Simulation summary

Within r2SCAN on HSE06 geometries, Hf on Si's site next to Sn on Si's site in alpha-quartz SiO2 in P3221 (charge -1, spin 1/2, about C1 symmetry, nucleus: O with 1 Si at 1.59 Å and 1 Sn at 2.06 Å, 2.06 Å from the atom with the most spin) (remark: a lower, rearranged state exists; in a test radical the isotropic part was over 25% off the all-electron value) is found to have an isotropic ¹⁷O HFCC of -102 MHz and a ¹⁷O dipolar hyperfine coupling T (A∥ = a_iso + 2T) of -28.9 MHz.

In on As's site in monoclinic As2Se3 in P21/c (on the 4e site with 3 Se neighbours at a mean 2.42 Å) was studied in DD-RSH-CAM (remark: a charge may not be stable; a lower state may be missing), where its (-/2-) double acceptor level below the conduction band equals 0.17 eV.

Within ωB97M-V/SMD//B3LYP-D4, the aqueous cleavage of the Si-C bond of Si(OH)F2-CH2SiH3 (a cluster model of SiC or SiCO) by HF with H3O⁺ (3 further explicit waters, etchant at 1 mol/L, its parts already together, associative path) (remark: this method missed its lab check; the change with temperature is unreliable) is found to have an activation free energy at 80 °C (largest rise from the reactants or any earlier minimum) of 154.8 kJ mol⁻¹ and a log10 of the reaction rate per bond in 1/s from the Eyring equation at 80 °C with the preassociated etchant complex at 1 M of -10.0.

the aqueous cleavage of the Ge-O bond of Ge(OH)3-OSiH3 (a cluster model of SiGe's oxide) by acid hydrolysis with H3O⁺ (6 further explicit waters, etchant at 1 mol/L, associative path) was studied in ωB97M-V/C-PCM//B3LYP-D4 (remark: this method missed its lab check; in ωB97M-V/SMD it lies below a neighboring minimum, so is no barrier from that side; probably too high, as the hydronium must stay beside the bond), where its ΔG(TS2, 2 H transfers) vs. separated reactants at 25 °C equals 46.3 kJ mol⁻¹.

Within r²SCAN, GaAs (space group F-43m) doped with 6.9×10²⁰ cm⁻³ Cl occupying 3.12% of the As sublattice (periodic array of neutral dopants, at the undoped r2SCAN lattice, site symmetry mm2) is found to have an average relative change in lattice parameter for an unconstrained cell of 0.061 % and a doping-induced linear strain coefficient β (ε = βN) of 0.88 Å3.

Within BEEF-vdW on rev-vdW-DF2 geometries, an ordered monolayer of the phosphonic acid C18H39O3P (R-PO(OH)2 → RPO3H* + ½ H2, R = octadecyl) on adsorbate-free W(110) surface (3.54 molecules per nm², 1 per cell) (remark: not checked against measurements) is found to have a ΔE_rxn per molecule (vs uncoated surface + gas, negative if favourable) of -3.53 eV and a bare-substrate work function of 5.05 eV.

Within r²SCAN, Ge segregated to the coincidence interface between Ru(0001) and Si-terminated 3C-SiC(111) (one solute atom per 0.76 nm², matched at 4:3 surface cells, rotated by 30°, SiC strained by 1.4% and 1.4%) (remark: not checked against measurements; an idealized interface, with no sites tried inside the SiC) is found to have a free-surface segregation energy in ruthenium, solute on the Ru fracture surface, referenced to a bulk substitutional site (negative if bound) of -1.67 eV.

Within LAK on r2SCAN geometries, an In atom (bonded to 5 O; 3.95 Å from the defect) at an O vacancy (charge +2; the missing O was bonded to 2 In, 1 Ga and 1 Zn; nearest metals Zn at 2.3 Å, Ga at 2.3 Å, In at 2.4 Å, In at 2.4 Å and Zn at 3.7 Å) in amorphous InGaZnO4 generated with a cooling rate of 3 K/ps (remark: such values missed their lab check, which had only other elements; a learned potential made the glass; the sign means little, as η is near 1) is found to have a ¹¹⁵In nuclear quadrupole coupling constant (C_Q) of 205 MHz.